DFT results

1. PuBe2RbCl8 (R-3, no. 148): r²SCAN+rVV10 modulus of the Pu atomic spin moment with SO coupling 4.56 μB, total spin magnetic moment with spin-orbit coupling 4.86 μB per formula unit
2. BaLa4Cu5O12 (P4/m): r²SCAN stiffness coefficient c16 -13.0 GPa